Simulation summary

4H-SiC (P63mc), Al on Si's site next to Al on Si's site, 4H polytype, charge 0, spin 1, on the quasi-cubic site of Si and the quasi-cubic site of Si, about Cs symmetry, nucleus: Si with 4 C at 1.83 to 1.90 Å, 1.83 Å from the atom with the most spin | PBEsol on HSE06 geometries (remark: the ground state is unsure; probably depends on the cell's size; the isotropic part lacks core polarization) | isotropic part of the ²⁹Si hyperfine tensor: 7.44 MHz | A_dip(²⁹Si) (A∥ = A_iso + 2A_dip): -0.08 MHz